Simulation summary

| formula | case | functional | remark | max. recoil KE of any H slab atom [eV] |
|---|---|---|---|---|
| Si(111):H (one H per top Si atom) after exchange of 5.2 H per nm² for F | one impact of a neutral 25 eV Ar atom, 0° incidence, line of flight 1.28 Å from F located 1.6 Å above the top and 1.25 Å from Si located 0.1 Å under the top, surface temperature 0 K | r2SCAN molecular dynamics | one trajectory, not a mean | 0.17 |